When Gd2BiO2 [I4/mmm] (+4.5% shear strain between [100] and [001]) is calculated with BEEF-vdW, the net spin moment is 2.8 μ_B/atom. When Al₃GaMn₄Nb₄Ru₄ [#215] is calculated with vdW-DF-cx, the net spin moment is 0.2 μ_B/atom. When Sr2CoB2O6 [C2/m] is calculated with PBEsol+SOC, the net spin moment is 0.3 μ_B/atom. We ran DFT-LDA on CoFCl [P21/m] (spins up-up-down-down) and found that its net spin moment is 0.0 μ_B/atom. We ran DFT (PBEsol) on HfCrCN [P3m1] (remark: not the ground state) and found that its net spin moment is 0.3 μ_B/atom. We ran DFT-LDA on CdMnNi₂ [#139] and found that its net spin moment is 0.0 μ_B/atom. When MnNbSe₃ [#11] is calculated with rVV10, the net spin moment is 0.0 μ_B/atom. We ran rMS-RPBEl on MoAu4 [C2/m] (+1% biaxial strain in the (010) plane) and found that its net spin moment is 0.0 μ_B/atom. We ran DFT (PBEsol) on LaNd₂OSn [#123] ((001) in-plane biaxial strain of +2%) (remark: doubtful: the cells may be in different spin or electronic states, so their differences needn't come from the stated change) and found that its net spin moment is 1.6 μ_B/atom. When Co₂Pt₇ [#69] is calculated with r2SCAN meta-GGA, the net spin moment is 0.7 μ_B/atom. When As₂Ca₂Cl₂OTi₂ [#139] ((001) in-plane biaxial strain of -0.75%) is calculated with DFT (PBEsol), the net spin moment is 0.0 μ_B/atom. We ran SCAN on TiCu3 [Pm-3m] (remark: doubtful: the cell isn't fully relaxed) and found that its net spin moment is 0.4 μ_B/atom. We ran r2SCAN+SOC on AlCoIrMn [#129] (under uniaxial strain of +2.4% in the [001] direction) and found that its net spin moment is 1.1 μ_B/atom. We ran r2SCAN meta-GGA on MnFe8Pt2Pd [Amm2] (+6.75% shear strain between [001] and [010]) (remark: not the ground state) and found that its net spin moment is 2.4 μ_B/atom. We ran DFT (PBEsol) on Cl₅MoORb₂ [#107] ((110) in-plane biaxial strain of -1%) and found that its net spin moment is 0.1 μ_B/atom. When AuFe₈ [#71] (opposite spins on successive (001) layers) is calculated with DFT-LDA, the net spin moment is 0.0 μ_B/atom. We ran r2SCAN meta-GGA on Al₂Mn₂Y [#139] (remark: not the ground state) and found that its net spin moment is 1.4 μ_B/atom. When Au₂GdMg [#225] is calculated with TASK, the net spin moment is 1.9 μ_B/atom. When Co2MnPd [P4/nmm] is calculated with DFT-LDA, the net spin moment is 1.2 μ_B/atom. When Ag₂GaMnSe₄ [#39] is calculated with r2SCAN meta-GGA, the net spin moment is 0.5 μ_B/atom. We ran HSEsol on La₄Ni₃O₁₀Pt [#2] ((001) in-plane biaxial strain of -2%) and found that its net spin moment is 0.2 μ_B/atom. We ran DFT (PBEsol) on AuF₆Ni [#143] and found that its net spin moment is 0.1 μ_B/atom. When CoFe₂Ni₂Pt [#99] is calculated with DFT (PBEsol), the net spin moment is 1.4 μ_B/atom. We ran HSEsol on FePd₅Sb [#123] (under uniaxial strain of -1.5% in the [110] direction) and found that its net spin moment is 0.0 μ_B/atom. When Co₄GeMn₂Sb [#123] is calculated with WC (remark: doubtful: the smearing may have much effect on the result), the net spin moment is 1.4 μ_B/atom. We ran DFT (PBEsol) on CHf₂Mn₂Si₂ [#139] (ferromagnetic order) and found that its net spin moment is 0.2 μ_B/atom. When Cd₃MnS₃Se [#38] is calculated with TASK, the net spin moment is 0.6 μ_B/atom. We ran DFT (PBEsol) on Am2O2BrCl [P4mm] (+2% biaxial strain in the (100) plane) and found that its net spin moment is 2.0 μ_B/atom. We ran HSE06 hybrid DFT on Co2Rh3Pt2 [C2/m] and found that its net spin moment is 1.2 μ_B/atom. When C₁₀H₂₄Cu₂N₄O₈ [#2] (0.5 GPa) is calculated with PBEsol+U+SOC (remark: not the ground state), the net spin moment is 0.0 μ_B/atom. When TaRuCoCu [Pmmm] is calculated with r2SCAN+SOC, the net spin moment is 0.2 μ_B/atom. We ran LDA (VWN) on GdPdSn₂ [#129] and found that its net spin moment is 1.8 μ_B/atom.